At the HSE06 level, Be on Al's site next to a vacancy of Al in wurtzite AlN [P63mc] (in its lowest form at each charge) (remark: the spin is unsure; not checked against measurements) shows a change in charged-state formation energy at E<sub>F</sub> = VBM, q = -1, hydrostatic ΔV/V = -1.5% of -12 meV, a change in charged-state formation energy at E<sub>F</sub> = VBM, q = -1, hydrostatic ΔV/V = +1.5% of -9 meV, a strain-induced shift in formation energy under -2% in-plane biaxial strain on (001), q = -1, E<sub>F</sub> = E<sub>VBM</sub> of 120 meV, a strain-induced shift in formation energy under +2% in-plane biaxial strain on (001), q = -1, E<sub>F</sub> = E<sub>VBM</sub> of -284 meV, a formation enthalpy change of the defect in charge state -1 with uniaxial loading along [100] to -1% strain, preferred orientation, Fermi energy at the valence-band edge of 19 meV and a formation enthalpy change of the defect in charge state -1 with uniaxial loading along [100] to +1% strain, preferred orientation, Fermi energy at the valence-band edge of -64 meV.
According to HSE06, Zn on Ga's site next to interstitial H in beta-Ga2O3 [C2/m] (in its lowest form at each charge) (remark: not checked against measurements) has a change in defect formation energy at -1.5% volumetric strain under hydrostatic deformation, charge state 0 of 85 meV, a change in defect formation energy at +1.5% volumetric strain under hydrostatic deformation, charge state 0 of -87 meV, a strain-induced shift in formation energy under -2% in-plane biaxial strain on (001), charge state q = 0 of 91 meV, a strain-induced shift in formation energy under +2% in-plane biaxial strain on (001), charge state q = 0 of -132 meV, a formation energy relative to the unstrained crystal at -1% strain under [100] uniaxial stress, defect charge 0 of 20 meV and a formation energy relative to the unstrained crystal at +1% strain under [100] uniaxial stress, defect charge 0 of -20 meV.
At the HSE06 level, an osmium atom occupying an indium lattice site in zinc blende InP (ground-state structure at each charge state q) shows a change in charged-state formation energy at E<sub>F</sub> = VBM, q = +1, hydrostatic ΔV/V = -1.5% of -98 meV, a change in charged-state formation energy at E<sub>F</sub> = VBM, q = +1, hydrostatic ΔV/V = +1.5% of 95 meV, a change in defect formation energy at -2% biaxial strain in the (001) plane, most favorable orientation, charge state +1, Fermi level at the VBM of -49 meV, a change in defect formation energy at +2% biaxial strain in the (001) plane, most favorable orientation, charge state +1, Fermi level at the VBM of 244 meV, a formation enthalpy change of the defect in charge state +1 with uniaxial loading along [110] to -1% strain, preferred orientation, Fermi energy at the valence-band edge of 21 meV and a formation enthalpy change of the defect in charge state +1 with uniaxial loading along [110] to +1% strain, preferred orientation, Fermi energy at the valence-band edge of 61 meV.
According to HSE06, a lanthanum atom occupying a hafnium lattice site next to a hydrogen interstitial in HfO<sub>2</sub> [Pca2<sub>1</sub>] (ground-state structure at each charge state q) (remark: not checked against measurements) has a change in defect formation energy at -1.5% volumetric strain under hydrostatic deformation, charge state 0 of 314 meV, a change in defect formation energy at +1.5% volumetric strain under hydrostatic deformation, charge state 0 of -306 meV, a strain-induced shift in formation energy under -2% in-plane biaxial strain on (001), charge state q = 0 of 593 meV, a strain-induced shift in formation energy under +2% in-plane biaxial strain on (001), charge state q = 0 of -548 meV, a formation energy relative to the unstrained crystal at -1% strain under [100] uniaxial stress, defect charge 0 of 91 meV and a formation energy relative to the unstrained crystal at +1% strain under [100] uniaxial stress, defect charge 0 of -86 meV.
According to HSE06, Mg on B's site next to Mg on B's site in BN [F-43m] (in its lowest form at each charge) (remark: not checked against measurements) has a change in defect formation energy at -1.5% volumetric strain under hydrostatic deformation, charge state 0 of 756 meV, a change in defect formation energy at +1.5% volumetric strain under hydrostatic deformation, charge state 0 of -742 meV, a strain-induced change in formation energy of the defect in charge state 0, most favourable orientation, (001) biaxial strain of -2% of 1332 meV, a strain-induced change in formation energy of the defect in charge state 0, most favourable orientation, (001) biaxial strain of +2% of -1692 meV, a ΔE<sub>form</sub> (-1% strain, uniaxial stress ∥ [110], q = 0, most stable orientation) of 256 meV and a ΔE<sub>form</sub> (+1% strain, uniaxial stress ∥ [110], q = 0, most stable orientation) of -455 meV.
At the HSE06 level, a titanium atom occupying an indium lattice site next to a zinc atom occupying an indium lattice site in c-In<sub>2</sub>O<sub>3</sub> (ground-state structure at each charge state q) (remark: not checked against measurements) shows a change in defect formation energy at -1.5% volumetric strain under hydrostatic deformation, charge state 0 of -167 meV, a change in defect formation energy at +1.5% volumetric strain under hydrostatic deformation, charge state 0 of 152 meV, a strain-induced change in formation energy of the defect in charge state 0, most favourable orientation, (001) biaxial strain of -2% of -251 meV, a strain-induced change in formation energy of the defect in charge state 0, most favourable orientation, (001) biaxial strain of +2% of 165 meV, a ΔE<sub>form</sub> (-1% strain, uniaxial stress ∥ [110], q = 0, most stable orientation) of -68 meV and a ΔE<sub>form</sub> (+1% strain, uniaxial stress ∥ [110], q = 0, most stable orientation) of 13 meV.
According to HSE06, a strontium atom occupying a lanthanum lattice site next to a strontium atom occupying a lanthanum lattice site in rhombohedral LaAlO<sub>3</sub> [R-3c] (ground-state structure at each charge state q) (remark: rough, as the host's stress is far from linear; the pair may not be bound; not checked against measurements) has a change in charged-state formation energy at E<sub>F</sub> = VBM, q = -2, hydrostatic ΔV/V = -1.5% of 19 meV, a change in charged-state formation energy at E<sub>F</sub> = VBM, q = -2, hydrostatic ΔV/V = +1.5% of -24 meV, a strain-induced shift in formation energy under +2% in-plane biaxial strain on (001), q = -2, E<sub>F</sub> = E<sub>VBM</sub> of -174 meV, a formation enthalpy change of the defect in charge state -2 with uniaxial loading along [100] to -1% strain, preferred orientation, Fermi energy at the valence-band edge of -162 meV and a formation enthalpy change of the defect in charge state -2 with uniaxial loading along [100] to +1% strain, preferred orientation, Fermi energy at the valence-band edge of -65 meV.
According to HSE06, Bi on Si's site next to Se on Si's site in diamond cubic Si [Fd-3m] (in its lowest form at each charge) has a change in defect formation energy at -1.5% volumetric strain under hydrostatic deformation, charge state 0 of 158 meV, a change in defect formation energy at +1.5% volumetric strain under hydrostatic deformation, charge state 0 of -158 meV, a strain-induced change in formation energy of the defect in charge state 0, most favourable orientation, (001) biaxial strain of -2% of 186 meV, a strain-induced change in formation energy of the defect in charge state 0, most favourable orientation, (001) biaxial strain of +2% of -345 meV, a ΔE<sub>form</sub> (-1% strain, uniaxial stress ∥ [110], q = 0, most stable orientation) of 25 meV and a ΔE<sub>form</sub> (+1% strain, uniaxial stress ∥ [110], q = 0, most stable orientation) of -94 meV.
At the HSE06 level, a fluorine atom occupying an oxygen lattice site next to a hafnium atom occupying an aluminum lattice site in alpha-Al<sub>2</sub>O<sub>3</sub> (ground-state structure at each charge state q) (remark: the supercell may bias an open shell's anisotropy; not checked against measurements) shows a change in charged-state formation energy at E<sub>F</sub> = VBM, q = +1, hydrostatic ΔV/V = -1.5% of 334 meV, a change in charged-state formation energy at E<sub>F</sub> = VBM, q = +1, hydrostatic ΔV/V = +1.5% of -327 meV, a strain-induced shift in formation energy under -2% in-plane biaxial strain on (001), q = +1, E<sub>F</sub> = E<sub>VBM</sub> of 598 meV, a strain-induced shift in formation energy under +2% in-plane biaxial strain on (001), q = +1, E<sub>F</sub> = E<sub>VBM</sub> of -428 meV, a formation enthalpy change of the defect in charge state +1 with uniaxial loading along [100] to -1% strain, preferred orientation, Fermi energy at the valence-band edge of 65 meV and a formation enthalpy change of the defect in charge state +1 with uniaxial loading along [100] to +1% strain, preferred orientation, Fermi energy at the valence-band edge of -130 meV.
At the HSE06 level, a carbon atom occupying a nitrogen lattice site next to a phosphorus atom occupying a silicon lattice site in sinoite (Si<sub>2</sub>N<sub>2</sub>O) (ground-state structure at each charge state q) (remark: not checked against measurements) shows a change in defect formation energy at -1.5% volumetric strain under hydrostatic deformation, charge state 0 of -12 meV, a change in defect formation energy at +1.5% volumetric strain under hydrostatic deformation, charge state 0 of 11 meV, a strain-induced shift in formation energy under -2% in-plane biaxial strain on (001), charge state q = 0 of -67 meV, a strain-induced shift in formation energy under +2% in-plane biaxial strain on (001), charge state q = 0 of 59 meV, a formation energy relative to the unstrained crystal at -1% strain under [100] uniaxial stress, defect charge 0 of -27 meV and a formation energy relative to the unstrained crystal at +1% strain under [100] uniaxial stress, defect charge 0 of 26 meV.
At the HSE06 level, a manganese atom occupying a gallium lattice site next to a phosphorus atom occupying a nitrogen lattice site in wurtzite GaN [P6<sub>3</sub>mc] (ground-state structure at each charge state q) (remark: not checked against measurements) shows a change in defect formation energy at -1.5% volumetric strain under hydrostatic deformation, charge state 0 of 270 meV, a change in defect formation energy at +1.5% volumetric strain under hydrostatic deformation, charge state 0 of -264 meV, a strain-induced shift in formation energy under -2% in-plane biaxial strain on (001), charge state q = 0 of 773 meV, a strain-induced shift in formation energy under +2% in-plane biaxial strain on (001), charge state q = 0 of -753 meV, a ΔE<sub>form</sub> (-1% strain, uniaxial stress ∥ [100], q = 0, most stable orientation) of 127 meV and a ΔE<sub>form</sub> (+1% strain, uniaxial stress ∥ [100], q = 0, most stable orientation) of -132 meV.
According to HSE06, a fluorine atom occupying an oxygen lattice site next to a strontium atom occupying a hafnium lattice site in HfZrO<sub>4</sub> [Pc] (ordered alloy, ground-state structure in each charge state) (remark: not checked against measurements) has a change in charged-state formation energy at E<sub>F</sub> = VBM, q = -1, hydrostatic ΔV/V = -1.5% of 273 meV, a change in charged-state formation energy at E<sub>F</sub> = VBM, q = -1, hydrostatic ΔV/V = +1.5% of -263 meV, a strain-induced shift in formation energy under -2% in-plane biaxial strain on (001), q = -1, E<sub>F</sub> = E<sub>VBM</sub> of 429 meV, a strain-induced shift in formation energy under +2% in-plane biaxial strain on (001), q = -1, E<sub>F</sub> = E<sub>VBM</sub> of -428 meV, a change in defect formation energy at -1% strain under uniaxial stress along [100], charge state -1, Fermi level at the VBM of 51 meV and a change in defect formation energy at +1% strain under uniaxial stress along [100], charge state -1, Fermi level at the VBM of -52 meV.
According to HSE06, Cl on C's site next to vanadium (V, which isn't a vacancy) on Si's site in 4H-SiC [P63mc] (in its lowest form at each charge) (remark: the spin is unsure; not checked against measurements) has a change in charged-state formation energy at E<sub>F</sub> = VBM, q = +1, hydrostatic ΔV/V = -1.5% of 328 meV, a change in charged-state formation energy at E<sub>F</sub> = VBM, q = +1, hydrostatic ΔV/V = +1.5% of -324 meV, a strain-induced shift in formation energy under -2% in-plane biaxial strain on (001), q = +1, E<sub>F</sub> = E<sub>VBM</sub> of 1068 meV, a strain-induced shift in formation energy under +2% in-plane biaxial strain on (001), q = +1, E<sub>F</sub> = E<sub>VBM</sub> of -930 meV, a formation enthalpy change of the defect in charge state +1 with uniaxial loading along [100] to -1% strain, preferred orientation, Fermi energy at the valence-band edge of 249 meV and a formation enthalpy change of the defect in charge state +1 with uniaxial loading along [100] to +1% strain, preferred orientation, Fermi energy at the valence-band edge of -178 meV.
According to HSE06, a nitrogen atom occupying an oxygen lattice site next to a zirconium atom occupying a scandium lattice site in cubic Sc<sub>2</sub>O<sub>3</sub> [Ia-3] (ground-state structure at each charge state q) (remark: not checked against measurements) has a change in defect formation energy at -1.5% volumetric strain under hydrostatic deformation, charge state 0 of 62 meV, a change in defect formation energy at +1.5% volumetric strain under hydrostatic deformation, charge state 0 of -58 meV, a strain-induced change in formation energy of the defect in charge state 0, most favourable orientation, (001) biaxial strain of -2% of 85 meV, a strain-induced change in formation energy of the defect in charge state 0, most favourable orientation, (001) biaxial strain of +2% of -90 meV, a ΔE<sub>form</sub> (-1% strain, uniaxial stress ∥ [110], q = 0, most stable orientation) of 8 meV and a ΔE<sub>form</sub> (+1% strain, uniaxial stress ∥ [110], q = 0, most stable orientation) of -28 meV.